Computed values

compound & symmetry & system & functional & remark & E$_{vac}$ − E$_{F}$ [eV] & experiment \\
\hline
Cu3Al & Pmmn & (100) surface, 4.2 Å film & r2SCAN & - & 4.69 & - \\
iron thiogallate & - & sheet & vdW-DF-cx & - & 4.35 & - \\
SrB6 & Pm-3m & (110) surface, 8.8 Å film & PBEsol & - & 4.92 & SrB6 (Pm-3m): work function = 2.67 eV (thermionic emission) \\
Zr$_{2}$Rh$_{2}$BiSb(11$\bar{2}$0) surface & R3m & film thickness 6.8 Å & PBE & - & 3.94 & - \\
Nb$_{2}$WMo$_{2}$(110) surface & C2/m & film thickness 8.5 Å & PBE & - & 4.19 & - \\
B27 titanium monosilicide(100) surface & - & film thickness 6.5 Å & PBE & doubtful & 2.97 & - \\
rutile VO2 & P42/mnm & (100) surface, 11.5 Å film & PBE & - & 5.77 & VO2 (P21/c): work function = 4.81 eV \\
MgTiNi$_{2}$Bi$_{2}$(11$\bar{2}$0) surface & R3m & film thickness 6.4 Å & PBE & - & 3.91 & - \\
NiAg & - & (110) film, about 8 Å thick, with gold in place of the outermost silver & PBEsol & - & 5.25 & - \\
TaNbN(100) surface & P4/nmm & film thickness 6.3 Å & PBE & - & 3.62 & - \\
HfTiSi$_{2}$ & - & (100) film, ~7 Å thick, indexed on the ordered crystal's axes, outermost Ti replaced by Zr & PBEsol & - & 3.61 & - \\
Ti$_{2}$AgIn(110) surface & P4mm & film thickness 4.6 Å & revPBE & - & 3.82 & - \\
niobium mononitride & - & (11-20) film, about 9 Å thick, with tantalum in place of the outermost niobium & PBE & - & 4.58 & - \\
β-Sn3N4 & P63/m & (0001) surface, 8.7 Å film & PBE & - & 5.71 & - \\
TiMo2RuN2 & Imm2 & (100) surface, 4.2 Å film & PBE & - & 3.86 & - \\
Fe$_{2}$SSe & P4mm & sheet, 4L & LDA & doubtful & 5.06 & - \\